## the reaction CH3OH* → CH2OH* + H* on Mo(110) precovered with 2.3 (Cp) per nm², 1.75 nm² cell
rev-vdW-DF2 results
remark: this method missed its lab check on clean surfaces' barriers
activation barrier from the adsorbed reactant: 0.74 eV
reverse activation barrier from the separately adsorbed products: 1.24 eV

## the reaction SiCl3CH3* → SiCl2CH3* + Cl* on W(110)
RPBE//rev-vdW-DF2 results
remark: the reactant is unbound in this method, so this means little
activation barrier from the adsorbed reactant: 0.43 eV

## the reaction HI* → H* + I* on Si-terminated NiSi2(111)
r2SCAN+rVV10//rev-vdW-DF2 results
remark: the same calculation in rev-vdW-DF2 missed its lab check
activation barrier from the adsorbed reactant: 0.20 eV
energy of the transition state relative to the gas-phase reactant: -0.07 eV

## reaction SiHI* → SiI* + H* on Si-terminated ZrSi2(021) (axes c < a < b)
RPBE//rev-vdW-DF2 results
activation barrier from the adsorbed reactant: 0.24 eV

## elementary reaction MoO2Cl2* → MoO2Cl* + Cl* on Si-terminated MoSi2(112) (tetragonal phase) at a preadsorbed Si coverage of 16.9 nm⁻², periodic surface cell of 1.24 square nanometres
rev-vdW-DF2 results
remark: this method missed its lab check on clean surfaces' barriers; the surface itself rearranges; the layer rearranges into a lower form than its reference; the layer has a lower arrangement that the search missed; counts from the reactant's rearranged layer
activation barrier from the adsorbed reactant: 0.32 eV

## reaction Cu(hfac)(vtms)* → Cu(hfac)* + vtms* on Al-terminated θ-CuAl2(001), hfac: hexafluoroacetylacetonate, vtms: vinyltrimethylsilane, SiC5H12
optB88-vdW//rev-vdW-DF2 results
remark: the same calculation in rev-vdW-DF2 missed its lab check; it probably has a faster way to split; only an estimate, as no saddle converged
activation barrier from the adsorbed reactant: 0.99 eV
energy of the transition state relative to the gas-phase reactant: -2.69 eV

## surface reaction SiFI* → SiF* + I* on the Ni-terminated δ-Ni2Si(100) surface (axes b < a < c)
r2SCAN+rVV10//rev-vdW-DF2 results
remark: the same calculation in rev-vdW-DF2 missed its lab check; an adsorbate has partly split; the saddle is mainly another motion than the bond's breaking
activation barrier from the adsorbed reactant: 0.25 eV

## the reaction SiH2OH* → SiH2* + OH* on Ru(10-15)
rev-vdW-DF2 results
remark: this method missed its lab check; a bond is so stretched that an adsorbate may be little more than its pieces; the barrier may be far too high, as the path may not begin at the reactant's lowest pose
activation barrier from the adsorbed reactant: 1.02 eV

## CH_ad → Cad + H_ad on the (111) surface of Pt
RPBE//rev-vdW-DF2 results
activation barrier from the adsorbed reactant: 1.36 eV

## BCl* dissociation to B* and Cl* on the Ir(111) surface
r2SCAN+rVV10//rev-vdW-DF2 results
remark: the same calculation in rev-vdW-DF2 missed its lab check
activation barrier from the adsorbed reactant: 1.20 eV

## the reaction SiH2I2* → SiHI2* + H* on Si-terminated IrSi(011) (axes b < a < c)
optB88-vdW//rev-vdW-DF2 results
remark: the same calculation in rev-vdW-DF2 missed its lab check; it probably has a faster way to split
activation barrier from the adsorbed reactant: 0.07 eV
energy of the transition state relative to the gas-phase reactant: -0.72 eV

## reaction AlH(Cp)* → AlH* + (Cp)* on Al/Co-terminated CoAl(110)
rev-vdW-DF2 results
remark: this method missed its lab check
activation barrier from the adsorbed reactant: 0.72 eV

## reaction cyclo[C(CH3)CH2CH2CHCH]* → MeCpH* + H* on Al/Sc-terminated Al3Sc(111), MeCpH: 1-methylcyclopentadiene
r2SCAN+rVV10//rev-vdW-DF2 results
remark: the same calculation in rev-vdW-DF2 missed its lab check
activation barrier from the adsorbed reactant: 0.79 eV

## reaction Ir(Cp)* → Ir(cyclo[CCHCHCHCH])* + H* on Al/Ir-terminated IrAl(110)
optB88-vdW//rev-vdW-DF2 results
remark: the same calculation in rev-vdW-DF2 missed its lab check
activation barrier from the adsorbed reactant: 1.28 eV

## breakdown of Ti(NH)F3 already adsorbed on N/Ti-terminated TiN(100) into TiF3* and NH*
optB88-vdW//rev-vdW-DF2 results
remark: the same calculation in rev-vdW-DF2 missed its lab check
activation barrier from the adsorbed reactant: 2.62 eV

## the reaction CH3CH(CH3)O* → CH3C(CH3)O* + H* on Si-terminated C54-TiSi2(111)
rev-vdW-DF2 results
remark: this method missed its lab check
activation barrier from the adsorbed reactant: 1.33 eV

## surface reaction chain-C6(ads) → CCCC(ads) + C2(ads) on the Si-terminated (10-12) surface of TaSi2, chain-C6: a chain of bare carbon atoms
r2SCAN+rVV10//rev-vdW-DF2 results
remark: the same calculation in rev-vdW-DF2 missed its lab check
activation barrier from the adsorbed reactant: 1.39 eV

## reaction Al(acac)Cl* → Al(acac)* + Cl* on Al-terminated RuAl(100), acac: acetylacetonate
r2SCAN+rVV10//rev-vdW-DF2 results
remark: the same calculation in rev-vdW-DF2 missed its lab check; the saddle has no imaginary mode on a rigid slab
activation barrier from the adsorbed reactant: 1.16 eV

## the reaction Ta(HN(CH3)2)(N(CH3)2)3(NH)* → Ta(N(CH3)2)3(NH)* + HN(CH3)2* on N-terminated ε-TaN(10-11)
optB88-vdW//rev-vdW-DF2 results
remark: the same calculation in rev-vdW-DF2 missed its lab check
activation barrier from the adsorbed reactant: 0.35 eV

## the reaction SiF2I* → SiFI* + F* on Ni/Si-terminated NiSi(010) (axes b < a < c)
r2SCAN+rVV10//rev-vdW-DF2 results
remark: the same calculation in rev-vdW-DF2 missed its lab check
activation barrier from the adsorbed reactant: 0.47 eV

## decomposition of *COH to *OH and *C over PtSi(011) with Si termination (axis convention b < a < c)
RPBE//rev-vdW-DF2 results
remark: the surface itself rearranges
activation barrier from the adsorbed reactant: 1.55 eV

## decomposition of surface-bound RuF3 to RuF2* and F* on Ru/Si-terminated CsCl-type RuSi (110)
RPBE//rev-vdW-DF2 results
activation barrier from the adsorbed reactant: 0.18 eV

## loss of one H atom from adsorbed CH3N(C)CH2CCH2 to the Ni(111) surface, leaving CH3N(C)CH2CCH* and H*
rev-vdW-DF2 results
remark: this method missed its lab check
activation barrier from the adsorbed reactant: 0.20 eV

## the reaction CH2NH* → CH2N* + H* on Si-terminated MnP-type RhSi(011) (axes b < a < c)
rev-vdW-DF2 results
remark: this method missed its lab check
activation barrier from the adsorbed reactant: 1.04 eV
energy of the transition state relative to the gas-phase reactant: -0.46 eV

## the reaction BH3* → BH2* + H* on Co(0001)
RPBE//rev-vdW-DF2 results
activation barrier from the adsorbed reactant: 0.28 eV
energy of the transition state relative to the gas-phase reactant: -1.38 eV

## loss of one Si atom from adsorbed SiSiSi to the Rh(211) surface, leaving Si2* and Si*
r2SCAN+rVV10//rev-vdW-DF2 results
remark: the same calculation in rev-vdW-DF2 missed its lab check; an adsorbate's atoms are at most weakly bonded to each other; the barrier may be too low, as DFT didn't follow the whole path; the slab's lower magnetic state isn't used
activation barrier from the adsorbed reactant: 0.63 eV

## loss of one H atom from adsorbed CH2CHCH2 to the Al/Ni-terminated NiAl(110) surface, leaving CH2CHCH* and H*
RPBE//rev-vdW-DF2 results
activation barrier from the adsorbed reactant: 1.09 eV

## the reaction AlF2I* → AlFI* + F* on Al-terminated Al3Ti(110)
optB88-vdW//rev-vdW-DF2 results
remark: the same calculation in rev-vdW-DF2 missed its lab check
activation barrier from the adsorbed reactant: 0.64 eV
energy of the transition state relative to the gas-phase reactant: -1.65 eV

## elementary step MoO2(NH)Br2* → MoO2(NH)Br* + Br* on β-Mo2N(001) (Mo/N termination)
r2SCAN+rVV10//rev-vdW-DF2 results
remark: the same calculation in rev-vdW-DF2 missed its lab check
activation barrier from the adsorbed reactant: 0.01 eV

## CCCC(ads) → 2 C2(ads) on CoSi2(111) with Si termination
optB88-vdW//rev-vdW-DF2 results
remark: the same calculation in rev-vdW-DF2 missed its lab check; the surface itself rearranges
activation barrier from the adsorbed reactant: 0.56 eV

## loss of one H atom from adsorbed CH3C(CH2)NH2 to the Cu(111) surface, leaving CH2C(CH2)NH2* and H*
r2SCAN+rVV10//rev-vdW-DF2 results
remark: the same calculation in rev-vdW-DF2 missed its lab check
activation barrier from the adsorbed reactant: 1.03 eV
energy of the transition state relative to the gas-phase reactant: -0.04 eV

## the reaction Al(CH3)ClF* → Al(CH3)Cl* + F* on Al/Rh-terminated RhAl(110)
optB88-vdW//rev-vdW-DF2 results
remark: the same calculation in rev-vdW-DF2 missed its lab check
activation barrier from the adsorbed reactant: 0.74 eV
energy of the transition state relative to the gas-phase reactant: -1.19 eV